Calculated properties

Q: What does transition-state theory on ωB97M-V//r²SCAN+rVV10 with a CCSD(T) cluster correction give for the etch step (*O)2Si(OH)2 + HF(g) → (*O)2SiF(OH) + H2O(g) (HF replacing OH) on amorphous SiO2 with 4.1 OH per nm² (at a site where one Si atom starts bonded to O at 1.60, O at 1.63, O at 1.64, O at 1.64 Å, 1.45 nm² cell) (remark: r2SCAN+rVV10 missed its lab check on barriers; one patch of a glass that a learned potential made; one site of one small amorphous model; the surface is metastable, as it has a lower form)?
A: The log10(k/s⁻¹) from the adsorbed state at 25 °C is -7.0, the log10(k/s⁻¹) from the adsorbed state at 250 °C is 1.2 and the log10(k/s⁻¹) from the adsorbed state at 600 °C is 5.5.

Q: What does transition-state theory on HSE06-D3(BJ)//r²SCAN+rVV10 give for the reaction Si2Cl6(g) → Si2Cl5* + Cl* (dissociative adsorption; Si2Cl5 goes to the Si rest atom and Cl to the Si adatom) at an adatom and the nearest rest atom (bare Si and bare Si) on clean Si(111) 2×2 surface with Si adatoms (surface supercell of 1.54 nm²) (remark: r2SCAN+rVV10 missed its lab check on barriers)?
A: The log10(k/s⁻¹) from the adsorbed state at 800 °C is 11.4 and the log10(k/s⁻¹) from the adsorbed state at 1000 °C is 11.4.

Q: What does transition-state theory on r²SCAN+rVV10 give for the reaction AsH* → As* + H* (decomposition of an adsorbed fragment; the group's H moves to a surface Ge atom that is two bonds from its site) bridging the two atoms of one dimer (Ge and Ge) on otherwise unpassivated Ge(001)-(2×1) (surface supercell of 2.56 nm²) (remark: this method missed its lab check on barriers)?
A: The log k (base 10, s⁻¹), 300 °C is 4.0, the log k (base 10, s⁻¹), 400 °C is 5.3 and the log k (base 10, s⁻¹), 500 °C is 6.3.